Calculated properties

G0W0 from r2SCAN + r2SCAN relaxation energies gives As<sub>Te</sub> in α-tellurium dioxide (No. 92) (remark: the host's gap may be too narrow; not converged with the cell's size; not checked against measurements) a transition level above valence band (+1/-1) of 1.47 eV.
transition-state theory on ωB97M(2)//PBE0-D3(BJ) gives the gas-phase reaction TeH(iPr) → TeH2 + propene (remark: not checked against measurements) a log10 of the high-pressure rate constant in s⁻¹ (200 °C) of -10.0, a log10 of the high-pressure rate constant in s⁻¹ (300 °C) of -5.8 and a log10 of the high-pressure rate constant in s⁻¹ (400 °C) of -2.8.
PBE0-D3(BJ)//ωB97X-D3(BJ) predicts that the reaction SeOBr(g) + e⁻ → SeBr⁻(g) + O(g) (remark: not checked against measurements) has a thermochemical threshold energy at 0 K of 1.50 eV.
r2SCAN on HSE06 geometries predicts that the Cl<sub>O</sub>–H<sub>i</sub> complex in alpha-alumina (No. 167) (charge +1, spin 1/2, about C1 symmetry, nucleus: O with 4 Al at 1.87 to 1.99 Å and 1 H at 2.00 Å, 2.0 Å from the atom with the most spin) (remark: this charge is never the stable one) has a quadrupole coupling eQVzz/h of ¹⁷O of 2.12 MHz and a net spin on the atom (in its Voronoi cell) of 0.059 electrons.
LAK on r2SCAN geometries predicts that an O atom (bonded to 1 In, 1 Ga and 2 Zn; 3.30 Å from the defect) at an O vacancy (charge +2; the missing O was bonded to 3 In and 1 Ga; nearest metals In at 2.2 Å, Ga at 2.4 Å, In at 2.4 Å, In at 2.6 Å and Ga at 3.4 Å) in amorphous InGaZnO4 (remark: such values missed their lab check; a learned potential made the glass) has a quadrupole coupling C_Q of ¹⁷O of -3.19 MHz.
PBE0-D3(BJ)//ωB97X-D3(BJ) gives the gas-phase oxygen atom transfer reaction OsO<sub>4</sub> + CO → OsO<sub>3</sub> + CO<sub>2</sub> (remark: the same calculation in ωB97M-V missed its lab check on transition metals' reaction enthalpies) a reaction enthalpy at 298 K of -129.2 kJ/mol.
rev-vdW-DF2 predicts that a parallel-oriented MoS<sub>2</sub> bilayer during a lateral shift of its top layer from AbA BcB to AbA CaC stacking (under a normal load of 1 GPa, stacking sequence read from the bottom, uppercase = anion) (remark: not checked against measurements; sensitive to the choice of valence shells) has an energy of a shear domain wall (Frenkel-Kontorova model) of 1.126 eV/nm, an energy of a tensile domain wall (Frenkel-Kontorova model) of 1.819 eV/nm and a width of a tensile domain wall (Frenkel-Kontorova model) of 5.27 nm.
transition-state theory on r2SCAN+rVV10 predicts that the reaction N-H* + MoO2Cl2 → N-MoO2Cl* + HCl at a full inhibitor layer of pinacolborane (bound by HBpin + H* → BC6H12O2* + H2; 1.7 per nm²), less one molecule per cell, on amorphous Si3N4 with 4.3 NH2 and 4.3 NH per nm² (1.16 nm² cell, gas at 10 Pa) (remark: not checked against measurements; its edge-sharing tetrahedra may be unusually reactive; one patch of a glass that a learned potential made; the slab has a lower form; with estimated vibrations) has a log10 of the rate constant of desorption of the gaseous product in s⁻¹ (400 °C) of 11.6 and a log10 of the reaction probability per collision (400 °C) of -2.9.